Calculated properties

r2SCAN+rVV10 gives Y5SbS5 (space group No. 12) an elastic shear modulus of 45.7 GPa, a tensile modulus of 113 GPa, a Poisson's ratio of 0.24, a ρ_calc of 4.47 g/cm^3, a bulk modulus under hydrostatic loading of 72.5 GPa and a universal anisotropy of 1.0.
r²SCAN predicts that Rh2RuTa3 (space group No. 123) has a N(EF) of 0.91 per eV per atom.
HSE predicts that Tc3AlO12 (space group No. 161) has a calculated minimum direct band gap of 4.68 eV and a calculated band gap with SOC of 4.68 eV.
r²SCAN predicts that La3Hf2N6 (space group I4/mmm) has a N(EF) of 0.24 per eV per atom.
r²SCAN gives V2TaAg2Se6 (space group No. 12) an atomic volume of 21 Å³/atom.
r²SCAN predicts that Au2PdNiBa8 (space group No. 10) has a mean Bader atomic volume of barium of 43.8 Å^3, a mean Bader atomic volume of nickel of 45.0 Å^3, a mean Bader atomic volume of palladium of 49.6 Å^3 and a mean Bader atomic volume of gold of 54.7 Å^3.
r²SCAN gives SrEuZn2O2S2 (space group P3m1) a net magnetization of 0.9 μ_B/atom.
r²SCAN predicts that Rh2CoLaB (space group No. 123) has an absorptive part of the interband relative permittivity at 0.5 eV of 11, an absorptive part of the interband relative permittivity at 0.75 eV of 11, an absorptive part of the interband relative permittivity at 1 eV of 15, an absorptive part of the interband relative permittivity at 1.25 eV of 19, an absorptive part of the interband relative permittivity at 1.5 eV of 24 and an absorptive part of the interband relative permittivity at 2 eV of 28.
r2SCAN+rVV10 predicts that the Mössbauer signal from 155Gd nuclei in C9H15GdO12 (space group No. 9) has a Gd isomer shift relative to the SmPd3 source of 0.63 mm/s, a quadrupolar coupling constant at the Gd nucleus of 2.37 mm/s, an EFG Vzz (Gd) of 5.38 ×10²¹ V/m² and a (Vxx − Vyy)/Vzz at the Gd site of 0.33.
r²SCAN predicts that InLaTeO6 (space group No. 149) has a valence-band separation Ev1 − Ev2 of 0.00 eV.
HSE predicts that Au3As (space group No. 59) has a calculated energy gap of 0.0 eV.
r2SCAN+rVV10 gives HgLaRbTe3 (space group No. 63) a conduction-band effective mass along a of 0.19 mₑ, an electron effective mass me* along the c direction of 0.28 mₑ and an electron m* (∥ b) of 0.39 mₑ.
r²SCAN gives CdAs2O6 (space group No. 162) a basal-plane hole effective mass of 2.1 mₑ and a mh* along c of 2.0 mₑ.
r2SCAN+rVV10 predicts that WSn3O6 (space group No. 15) has an elastic stiffness C44 of 14.7 GPa, an elastic stiffness C55 of 8.3 GPa, an elastic stiffness C66 of 31.5 GPa, an elastic stiffness C15 of -0.5 GPa, an elastic stiffness C25 of 2.8 GPa and an elastic stiffness C35 of -3.0 GPa.
r²SCAN gives In3NiY2 (space group No. 25) an absorptive part of the interband relative permittivity at 0.5 eV of 44, an absorptive part of the interband relative permittivity at 0.75 eV of 30, an absorptive part of the interband relative permittivity at 1 eV of 27, an absorptive part of the interband relative permittivity at 1.25 eV of 23, an absorptive part of the interband relative permittivity at 1.5 eV of 22 and an absorptive part of the interband relative permittivity at 2 eV of 16.
r²SCAN predicts that K2Rb2Sb2O5 (space group No. 8) has a Sb 5p orbital occupancy per atom of 1.8, a centroid of the occupied Sb 5p PDOS (E_VBM = 0) of -2.78 eV, an O 2p orbital occupancy per atom of 5.1 and a centroid of the occupied O 2p PDOS (E_VBM = 0) of -1.77 eV.
r²SCAN gives Ga8RhMg2 (space group No. 123) an atomic volume of 17 Å³/atom.
r²SCAN predicts that Rh4NiGe2 (space group No. 166) has an atomic volume of 14 Å³/atom.
r2SCAN+U gives LaBi3Ni4O12 (space group P1) an elastic shear modulus of 64.3 GPa, a tensile modulus of 167 GPa, a Poisson's ratio of 0.30, a ρ_calc of 8.38 g/cm^3, a bulk modulus under hydrostatic loading of 131 GPa and a universal anisotropy of 0.39.
r²SCAN predicts that PtMg (space group No. 123) has a Mg–Pt nearest-neighbor distance of 2.72 Å.
r²SCAN gives Y4PS3 (space group No. 221) a mean Bader atomic volume of yttrium of 15.2 Å^3, a mean Bader atomic volume of phosphorus of 30.2 Å^3 and a mean Bader atomic volume of sulfur of 27.1 Å^3.
r²SCAN gives CoZr3Hf3As2 (space group No. 189) an optical reflectivity R at 450 nm of 48 %, an optical reflectivity R at 550 nm of 51 %, an optical reflectivity R at 633 nm of 55 % and an optical reflectivity R at 650 nm of 56 %.
r²SCAN predicts that NbTiHf2N (space group No. 123) has an atomic volume of 17 Å³/atom.
r²SCAN predicts that Ir4NiLa2Si3 (space group No. 115) has a ΔHf of -1.0 eV per atom.
r2SCAN+rVV10 gives PdTi2S6 (space group P-1) an elastic shear modulus of 24.9 GPa, a tensile modulus of 61.4 GPa, a Poisson's ratio of 0.24, a ρ_calc of 3.77 g/cm^3, a bulk modulus under hydrostatic loading of 26.8 GPa and a universal anisotropy of 4.4.
r²SCAN predicts that La2P3 (space group No. 166) has a N(EF) of 0.24 per eV per atom.
r²SCAN predicts that Pd3Mn2 (space group No. 139) has an EFG Vzz (Mn) of -1.37 ×10²¹ V/m², a (Vxx − Vyy)/Vzz at the Mn site of 0.36, an absolute value of eQV_zz/h at the manganese nucleus of 10.9 MHz and a max. NQR freq. (Mn) of 3.19 MHz.
r²SCAN gives TaZr3C4 (space group No. 65) an elastic stiffness C44 of 187 GPa, an elastic stiffness C55 of 211 GPa and an elastic stiffness C66 of 188 GPa.
r²SCAN predicts that TlH2Cl3 (space group No. 15) has a distance to the convex hull of 5 meV/atom, a cohesion energy of 2.56 eV per atom, a ρ_calc of 3.79 g/cm^3 and a formation energy with SOC of -0.756 eV per atom.
r²SCAN gives NaCr(SeO4)2 (space group C2/m) an electron DOS mass mde of 4.6 mₑ, a CB effective density of states at 300 K of 2.5e+20 per cm³, an energy of the next same-spin conduction band above the lowest conduction band of 0.05 eV, an effective mass (holes) of 8.4 mₑ, a density of states effective mass of holes of 10 mₑ and an effective density of states in the valence band at 300 K of 7.9e+20 per cm³.
r²SCAN gives Zn7Cu2Ni2 (space group No. 44) a calculated energy gap of 0.0 eV.
r²SCAN gives Pt5Y3 (space group No. 63) an absorptive part of the interband relative permittivity at 3 eV of 13 and an absorptive part of the interband relative permittivity at 5 eV of 7.4.